Computed values

RPBE + transition-state theory with r²SCAN vibrations run on extra Rh atom adsorbed on the terminating Rh/Si layer of MnP-type RhSi(010), unreconstructed surface (remark: the same calculation in r2SCAN missed its lab check on pure metals' adatoms; a lower path may exist) finished: lg D_defect (D in cm²/s, 300 °C, ⊥ [100]) = -19.7, lg(δD) for surface mass transport, δD in cm³/s, T = 100 °C, across [100], stoichiometric crystal = -42.3, lg(δD) for surface mass transport, δD in cm³/s, T = 300 °C, across [100], stoichiometric crystal = -30.5, lg(δD) for surface mass transport, δD in cm³/s, T = 400 °C, across [100], stoichiometric crystal = -27.2
r²SCAN+rVV10 run on C2H4 on clean Rh(111), molecularly adsorbed at 1.01 per nm² finished: energy cost of deforming the surface to its adsorbed geometry = 0.20 eV, adsorbate contribution to the deformation energy = 0.52 eV, adsorbate-surface interaction energy E_int at the adsorbed geometry = -2.21 eV, change in nonlocal dispersion energy on adsorption = -0.29 eV, ΔZPVE upon adsorption = 0.05 eV, ω_max of the adsorbate (harmonic) = 3160 cm^-1
r2SCAN run on H_i defect in amorphous Ga-Zn oxide, cation ratio Ga:Zn = 2:1, hydroxyl form, q = -1, O bound to Ga/Zn at 1.88/2.09 Å, next-closest O to H 2.19 Å away (remark: a learned potential made the glass; this method's wavenumbers just missed their lab check) finished: harmonic O-H stretching frequency = 3718 cm^-1, O–H bond distance = 0.966 Å, net Bader charge of H = 0.58 e
rev-vdW-DF2 run on Al(CH3CH(CH2)CH3)3 adsorbed on Al/Ni-terminated NiAl(110) precovered with 1.8 (Cp) per nm², 1.64 nm² cell (remark: an adsorbed state may be short-lived) finished: largest Al-C bond length inside the adsorbate = 2.01 Å, length of the longest C-C bond within the adsorbed species = 1.55 Å